Simulation summary

compound, space group, system, theory, remark, result, expt.
GeNiTi half-Heusler, -, +0.8% uniaxial strain along [111], DFT-HSE06, -, length of lattice vector a 5.612 Å; density 6.734 g/cc; ⟨dNN⟩ 2.426 Å; minimum first-shell distance around Ni 2.426 Å; maximum distance from Ni to its first-shell neighbors 2.444 Å; average transverse strain -0.184 %, "unstrained GeNiTi (NiTiSi type, Pnma): density = 7.11 g/cm³ (293 K, X-ray density, X-ray diffraction)"
Al2CuO4, #227, -, HSE12, "doubtful: the run may have ended in a false, metastable or unconverged electronic or spin state", maximum local spin moment 0.660 Bohr magnetons, -
MgCdCoAs2O8, P1, -0.8% biaxial strain in the (001) plane, DFT-PBEsol, doubtful, orientationally averaged effective hole mass (harmonic average) 4.899 m_e, -
WMo2O8, P-3m1, +3% biaxial strain in the (001) plane, DFT-HSE06, -, DOS within ~0.4 eV of EF 0.227 states/eV per atom, -